When [Zn(C10H8N2)(H2O)4]2+ in water (octahedral, singlet, ligand bound by 2 ring N; ligand, in any protonation state: 2,2′-bipyridine) is calculated with ωB97M-V/SMD//B3LYP-D4 with no outer waters, the q_IAO(Zn) is 1.55 e, the intrinsic atomic orbital charge on the 2,2′-bipyridine ligand is 0.19 e, the mean IAO partial charge on the H₂O ligands is 0.07 e and the intrinsic atomic orbital (IAO) charge of the most positive hydrogen is 0.433 e. When [Zn(C4H13N3)(H2O)3]2+ in water (octahedral, singlet, ligand bound by 3 amine N; ligand, in any protonation state: diethylenetriamine) is calculated with ωB97M-V/SMD//B3LYP-D4 with no outer waters, the q_IAO(Zn) is 1.52 e, the intrinsic atomic orbital charge on the diethylenetriamine ligand is 0.31 e, the mean IAO partial charge on the H₂O ligands is 0.06 e and the intrinsic atomic orbital (IAO) charge of the most positive hydrogen is 0.432 e.